## Mg2Eu, (10-10) film, about 11 Å thick, with Sr for the outermost Eu
BEEF-vdW results
average DOS within approximately ±0.2 eV of the Fermi level: 0.972 states/eV per atom
degree of spin polarisation around EF: 9.97 %
maximum local spin moment: 6.683 μB

## KAgCdSe2 (P-1), substitutional bismuth on the selenium site (Bi_Se), 1 out of 12
ωB97X results
calculated ε(lowest unoccupied) − ε(highest occupied): 4.988 eV
total magnetic moment per cell: 1 μB
maximum local spin moment: 0.340 μB

## YTi2Ga2(100) surface (I4/mmm), 4.0-Å-thick slab
LDA results
remark: doubtful: it includes the strain energy of another functional's geometry
surface energy σ: 1.77 J/m²

## Rh6Zn5B(001) surface (Immm), 12.2-Å-thick slab
r²SCAN results
E_vac − EF: 4.67 eV

## La3Ru (Pnma)
r²SCAN results
cell length a: 7.259 Å
lattice parameter b: 10.05 Å
c-axis lattice parameter: 6.837 Å

## CuIn (P6_3/mmc)
EV93 results
remark: doubtful
average DOS within approximately ±0.4 eV of the Fermi level: 0.388 states/eV per atom

## PtSe4 (P2_1/c), two-dimensional (2D) nanosheet, 1-layer
rVV10 results
formation energy: -0.04 eV atom⁻¹

## LiCdPSe4(100) surface (I-4), 9.3-Å-thick slab
GGA-PBEsol results
E_vac − E_CBM: 3.91 eV

## CaTcF6 (Fm-3m), neutral missing technetium atom (v_Tc), 32-atom simulation cell
rev-vdW-DF2 results
remark: doubtful: the average over energy may be far from the value at the Fermi level itself, and can even change the other way
average DOS within approximately ±0.4 eV of the Fermi level: 1.388 states/eV per atom

## BaIr2PdGa4 (R-3m), neutral Pd vacancy, 32-atom cell, from the pure elements
PET-OMAD-S (machine-learned potential) results
E_form: 0.94 eV

## RbLi2F3 (Immm)
mBEEF results
electron band mass: 0.61 m_e

## dolomite-type CaCoC2O6, substitutional nitrogen on the oxygen site (N_O), 1 out of 24
HISS results
calculated largest energy gap near the Fermi level: 4.279 eV
calculated ε(lowest unoccupied) − ε(highest occupied): 4.279 eV
total magnetic moment per cell: 13 μB
maximum local spin moment: 2.758 μB

## BaAu2SiSe4 (I222), substitutional antimony on the silicon site (Sb_Si), 1 out of 4
LDA results
calculated largest energy gap near the Fermi level: 0.749 eV
calculated ε(lowest unoccupied) − ε(highest occupied): 0.000 eV

## NbRuCo4 (F-43m), substitutional iridium on the cobalt site (Ir_Co), 1 out of 16
r²SCAN results
average DOS within approximately ±0.4 eV of the Fermi level: 0.921 states/eV per atom
degree of spin polarisation around EF: -49.73 %
total magnetic moment per cell: 29.57 μB
maximum local spin moment: 1.934 μB

## Rh7Co2(0001) surface (P-31m), 12.8-Å-thick slab
optB86b-vdW results
remark: not the ground state
average DOS within approximately ±0.2 eV of the Fermi level: 1.544 states/eV per atom
degree of spin polarisation around EF: -4.67 %
maximum local spin moment: 1.856 μB

## V8Ir (I4/mmm)
SevenNet-l3i5 (machine-learned potential) results
average volume per atom: 13.8 Å^3/atom